DFT results

crystal & symmetry & system & theory & remark & result \\
\hline
[Al(H3SiO4)2(H2O)4]+ in aqueous media & - & octahedral, singlet, ligand bound by 2 O, protonated at O ×6; ligand, in any protonation state: silicate & B3LYP-D4/C-PCM with no outer waters & - & bond length from Al to the ligand's O 1.800 Å; shortest bond length from Al to water 1.976 Å; longest bond length from Al to water 1.986 Å \\
amorphous In-Ga-Zn oxide (In:Ga:Zn = 4:1:1) & - & O atom (bonded to 3 In and 1 Zn; 3.91 Å from the defect) at an O vacancy holding one H (charge -1; as H on metal; the missing O was bonded to 2 In and 1 Ga; nearest metals In at 1.7 Å, In at 1.8 Å, In at 2.1 Å, In at 3.0 Å and In at 3.6 Å) & r2SCAN meta-GGA & such values missed their lab check; a learned potential made the glass; it may ionize in a larger cell; metals trap two of the electrons, and in HSE06 such forms are almost never as stable as charge +1 & quadrupole coupling C_Q of ¹⁷O 2.42 MHz; field-gradient asymmetry η 0.85 \\
zinc(II) oxide & - & N interstitial (N_{i}), ground-state structure at each charge state q & r2SCAN meta-GGA & not checked against measurements & transition level above valence band (+1/0) 1.11 eV; pressure coefficient of the transition level's height above the valence band (+1/0) -20 meV/GPa; pressure coefficient of the transition level's depth below the conduction band (+1/0) 30 meV/GPa \\
amorphous indium gallium zinc oxide with an atomic ratio of In:Ga:Zn = 3:1:1 & - & In atom (bonded to 5 O; 3.69 Å from the defect) at an O vacancy holding one H (charge -1; as H on metal; the missing O was bonded to 2 In and 2 Zn; nearest metals Ga at 1.6 Å, In at 1.6 Å, Zn at 2.1 Å, Ga at 3.2 Å and Zn at 3.4 Å) & r2SCAN meta-GGA & such values missed their lab check, which had only other elements; a learned potential made the glass; it may ionize in a larger cell; metals trap two of the electrons, and in HSE06 such forms are almost never as stable as charge +1 & quadrupole coupling C_Q of ¹¹⁵In -231 MHz; field-gradient asymmetry η 0.62 \\
cubic trinickel silicide & Pm-3m & one N atom captured by the Ni monovacancy & PBEsol on rescaled r2SCAN geometries & not checked against measurements & log10 of the vacancies per host atom needed to trap half of the N (100 °C) -12.5; log10 of the vacancies per host atom needed to trap half of the N (400 °C) -7.4; log10 of the vacancies per host atom needed to trap half of the N (800 °C) -5.0 \\
one Pd adatom on freestanding perfect 1H-MoS2 monolayer with the in-plane lattice expanded by 6% biaxially & - & - & RPBE on r2SCAN+rVV10 geometries & not checked against measurements; assumes that the spin changes freely & barrier to pass through the sheet from where it lands 2.65 eV \\
isolated Cu adatom on 2 ML of pseudomorphic Rh on Ru(0001) & - & - & DFT (PBEsol) & the added element's arrangement is assumed & distance to the nearest Rh atom (at its lowest site) 2.46 Å; height above the clean surface's outermost atom (at its lowest site) 1.87 Å; Bader charge (at its lowest site) 0.19 e; magnitude of its Hirshfeld spin moment (at its lowest site) 0.00 μB; energy in the hcp hollow less that in the fcc hollow 0.006 eV \\
zinc-blende SiGe & F-43m & interstitial Si, an ordered alloy, charge -1, spin 1/2, about C1 symmetry, nucleus: Si with 1 Si at 2.37 Å and 3 Ge at 2.41 to 2.42 Å, 2.92 Å from the atom with the most spin & PBEsol on HSE06 geometries & the state is in doubt; probably depends on the cell's size & net spin on the atom (in its Voronoi cell) 0.033 electrons \\
non-polar orthorhombic (Pbcn) HfO2 with Mo on 6.25% of the cation sites and compensating vacancies on 3.12% of the cation sites & - & stress-free, one quasi-random Hf29Mo2O64 cell & r2SCAN meta-GGA & not checked against measurements & energy relative to the polar Pca21 phase 6.6 meV per formula unit \\
dissociation of adsorbed SiBr2Cl into SiBr2* and Cl* on Si-terminated TaSi2(10-12) & - & - & rev-vdW-DF2 & not checked against measurements & reaction energy (each species adsorbed separately) -0.20 eV \\
Al2O3(0001) (α phase, clean surface) & - & surface Al atom (bonded to 3 O, and to I of the adsorbate; 0.8 Å above the adsorbate-free surface's top heavy atom; one of 3 alike) beside reacted SiI4 (split into I3Si (on Al and O) and I (on Al)), coverage 0.73 × 10¹⁴ cm⁻² & r2SCAN on r2SCAN+rVV10 geometries & other products may be lower & Bader charge of Al (ground state) 2.42 e; Bader charge of Al (with the core hole, counting its charge) 2.56 e; range of the initial-state Al 2p3/2 shifts over the like atoms (highest less lowest) 0.40 eV \\
Mo in place of one Rh atom 0.5 Å below the Si-terminated MnP-type RhSi(011) surface & - & axes b < a < c & r2SCAN+rVV10 on rescaled rev-vdW-DF2 geometries & the same calculation in rev-vdW-DF2 missed its lab check on pure metals & substitution energy (Mo taken from solid Mo, Rh returned to solid Rh) 2.31 eV; segregation energy (from the like site 3.3 Å deep, negative if this site is favored) 0.21 eV \\
amorphous SiBCN containing 8 atomic percent hydrogen (modeled as Si28B24N54C8H10) & - & reaction B-N + NH3 → B-NH2 + H-N of one molecule with one B-N bond, local geometry of one site picked for a low-energy final state: 1.51 Å bond from the attacked B (3 N ligands) to the leaving N (bound to 1 B and 2 Si, angles to the bond 96° and 105°) & r2SCAN+rVV10 & the glass is a bond-switching model; this glass's gap and easiest reactions may be those of defects & calculated gap of the cell at Γ (before the molecule comes) 2.25 eV; calculated gap of the cell at Γ (with the molecule beside it, before it reacts) 2.24 eV; calculated gap of the cell at Γ (in the product) 2.35 eV \\
methylated amorphous SiO2 (a model of SiOCH), with 2.8 Si-CH3 and 1.4 OH per nm² & - & reaction OH* + HexSH → C6H13S* + H2O (HexSH = hexanethiol), 1.45 nm² cell & HSE06-D3(BJ)//r2SCAN+rVV10 & r2SCAN+rVV10 missed its lab check on barriers; one patch of a glass that a learned potential made; the slab may have a lower form & activation barrier (from the adsorbed state) 1.75 eV; transition-state energy (relative to the separated reactants) 0.76 eV \\
gaseous ZrCl(OH)3 & - & name: chlorotrihydroxozirconium & ωB97M-V//ωB97X-D3(BJ) & a structure keeps a stray imaginary mode & change in the cation's energy on relaxing from the neutral's geometry -0.68 eV \\
monoclinic IGZO & P2/m & Al–vacancy complex (AlGa–VGa), Ga and Zn ordered in rows, charge -2, spin 1/2, about Cs symmetry, nucleus: Al with 5 O at 1.81 to 1.91 Å, part of the defect, 1.83 Å from the atom with the most spin & r2SCAN on HSE06 geometries & the sign means little, as η is near 1 & quadrupole coupling eQVzz/h of ²⁷Al 5.40 MHz \\
the gas-phase dissociative ionization e⁻ + GaMe2(OAc) → GaMe(OAc)⁺ + CH3 + 2 e⁻ & - & - & r2SCAN-D4//ωB97X-D3(BJ) & not checked against measurements & thermochemical threshold energy at 0 K 9.51 eV \\
pristine Mo(110) & - & N atom (in C2H6N; bonded to 2 C, and to 2 Mo of the surface) of the adsorbed product of the step Hf(NMe2)4 → Hf(NMe2)3* + NMe2*, coverage 0.89 × 10¹⁴ cm⁻² & PBEsol ΔSCF on r2SCAN+rVV10 geometries & its lab check passed, but had no case like this; the product may have lower forms & core-level N 1s binding energy (from the Fermi level, calibrated to one measured line) 398.68 eV \\
bixbyite indium sesquioxide & - & Ge–N complex (GeIn–NO), charge +3, spin 1/2, on the In site with 6 O at a mean 2.19 Å, about C1 symmetry, nucleus: N with 1 O at 1.35 Å and 1 Ge at 1.87 Å, part of the defect and with the most spin & HSE06 hybrid DFT & the sign means little, as η is near 1 & quadrupole coupling eQVzz/h of ¹⁴N -4.07 MHz; field-gradient asymmetry η 0.91 \\
perovskite cell of 8 SrTiO3 units with co-substitution of 2 Sr by Y and 2 Ti by Al & - & monodomain at 0 K and constant strain, one unstressed quasi-random configuration, SG P1, pseudocubic lattice parameters a ≤ b ≤ c & r2SCAN+rVV10 with PBEsol's Born charges and ε∞ & this method missed its lab check; the cell is polar, so this may be a frozen ferroelectric's response; omits the quantum motion that keeps real SrTiO3 non-polar & mean static permittivity 84.6; static permittivity along a 100; static permittivity along b 74.2; static permittivity along c 79.0 \\
cubic tungsten & Im-3m & Ca substituting for W at the unstable stacking fault for 1/2[11-1] slip on (112) & PBEsol on r2SCAN geometries & not checked against measurements & segregation energy (on the site nearest the fault plane, negative if bound) -0.841 eV \\
one Au adatom on free-standing monolayer 1H-MoS2 with one Mo replaced by Re & - & at its adsorption site & r2SCAN+rVV10 & this method missed its lab check & distance from the sheet's mid-plane 3.57 Å \\
the gas-phase reaction WCl5 + Si(OH)(OSiH3)3 → W(OSi(OSiH3)3)Cl4 + HCl & - & second reactant: a molecular model of a lone silanol; surface modeled: silica & ωB97X-D3(BJ) & - & W-O distance (new bond in the first product) 1.79 Å; W-O Mayer bond order (new bond in the first product) 1.28; Hirshfeld charge on the W in the first product 0.61 e; H-Cl distance (new bond in the second product) 1.28 Å; H-Cl Mayer bond order (new bond in the second product) 0.99 \\
gas-phase reaction MoO2(iPr-amd)2 + H2 → MoO2H(iPr-amd) + HiPr-amd & - & iPr-amd: N,N'-diisopropylacetamidinato & transition-state theory on PBE0-D3(BJ) & not checked against measurements & log10 of the rate per molecule in s⁻¹ under 100 Pa of the co-reactant (200 °C) -10.8; log10 of the rate per molecule in s⁻¹ under 100 Pa of the co-reactant (300 °C) -8.3; log10 of the rate per molecule in s⁻¹ under 100 Pa of the co-reactant (400 °C) -6.6 \\
two-atom system of uncharged Li and Sr in free space & - & lowest-energy spin-unrestricted solution found & scalar-relativistic CCSD(T) & unlike r2SCAN's & net number of unpaired spins (0.7 Å apart) 1; net number of unpaired spins (0.8 Å apart) 1; net number of unpaired spins (0.9 Å apart) 1; net number of unpaired spins (1 Å apart) 1; net number of unpaired spins (1.1 Å apart) 1; net number of unpaired spins (1.2 Å apart) 1 \\
conversion of IrF2* + H* into IrF* + HF* on the Si-terminated IrSi(011) slab (bulk cell with b < a < c) & - & - & harmonic transition-state theory on rev-vdW-DF2 & this method missed its lab check on barriers; an earlier saddle may be higher & log10 of the forward rate constant in s⁻¹ (200 °C, per site at unit coverages) 11.8; log10 of the forward rate constant in s⁻¹ (300 °C, per site at unit coverages) 11.9; log10 of the forward rate constant in s⁻¹ (400 °C, per site at unit coverages) 12.0; log10 of the backward rate constant in s⁻¹ (300 °C, per site at unit coverages) 7.9 \\
dissociation of adsorbed SiH3I into SiH3* and I* on Si-terminated CoSi2(111) & - & - & r2SCAN+rVV10//rev-vdW-DF2 & not checked against measurements & reaction energy (each species adsorbed separately) -1.48 eV \\
monoclinic hafnium dioxide & P2_1/c & N incorporated on the O sublattice (NO), Wyckoff 4e, neighbour shell 3 × Hf + 1 × O, d_avg = 2.19 Å & r2SCAN with HSE06 band edges & a charge may not be stable; an unsure finite-size correction; the carriers may be the host's own; the host's gap may be too narrow; this method missed its lab check & transition level above valence band (+5/+4) 0.18 eV; transition level below conduction band (+5/+4) 5.50 eV \\
(Y,Sc):ZrO2, tetragonal P42/nmc, 6.25% Y plus 6.25% Sc cation-site substitution with compensating vacancies on 3.12% of O sites & - & fully relaxed, single Zr28Y2Sc2O62 SQS & r2SCAN+rVV10 & - & volume per cation site 33.51 Å³ \\
amorphous indium gallium zinc oxide with an atomic ratio of In:Ga:Zn = 10:1:1 & - & In atom (bonded to 6 O; 3.41 Å from the defect) at interstitial H (charge -1; as a hydroxyl; nearest metals Ga at 2.4 Å, In at 2.8 Å, In at 3.0 Å, In at 3.1 Å and In at 3.1 Å) & r2SCAN meta-GGA & such values missed their lab check, which had only other elements; a learned potential made the glass; metals trap two of the electrons, and in HSE06 such forms are almost never as stable as charge +1; includes a lasting rearrangement of the glass & quadrupole coupling C_Q of ¹¹⁵In -141 MHz; field-gradient asymmetry η 0.60 \\
ligand redistribution In(CH3)3(g) + SiH2Cl2(g) → InH(CH3)2(g) + SiHCl2CH3(g) & - & - & PBE0-D3(BJ)//ωB97X-D3(BJ) & not checked against measurements & activation enthalpy at 298 K (from separated reactants, singlet path) 64.3 kJ/mol \\
the gas-phase reaction Si(CH3)3(OCH3) + cyclo[NHSiH2NHSiH2] → Si(CH3)3(cyclo[NSiH2NHSiH2]) + CH3OH & - & second reactant: a molecular model of a silazane ring of two Si; surface modeled: silicon nitride & transition-state theory with Eckart tunneling on ωB97M-V//ωB97X-D3(BJ) & not checked against measurements; a structure keeps a stray imaginary mode & log10 of the reaction probability per collision (100 °C, high-pressure limit) -26.9; log10 of the reaction probability per collision (200 °C, high-pressure limit) -22.6; log10 of the reaction probability per collision (300 °C, high-pressure limit) -19.8; log10 of the reaction probability per collision (400 °C, high-pressure limit) -17.8 \\